DFT results

Crystal	Symmetry	experiment	Functional	Shear modulus [GPa]	Young's modulus [GPa]
ThAl3	P63/mmc	-	DFT (r2SCAN)	46	118
Cs2NdTbTe4	P2/c	-	DFT (r2SCAN)	17	42
MnCoNiGe	P42/mmc	-	DFT (r2SCAN)	84	218
spinel Mg2SiO4	-	shear modulus = 119 GPa (γ, ringwoodite, spinel, single crystal, 298 K); Mg2SiO4 (orthorhombic, Pnma): Young's modulus = 201 GPa (polycrystal, 293 K, isotropic average from single-crystal data)	r2SCAN+rVV10	130	320
Ta5WCrC5	Cm	-	DFT (r2SCAN)	157	389
NaMo3Se3	P63/mmc	-	r2SCAN+rVV10	18	48
Ni9Cu3Ge4P2	P-62m	-	DFT (r2SCAN)	55	150
VCo2B4	Immm	-	DFT (r2SCAN)	212	519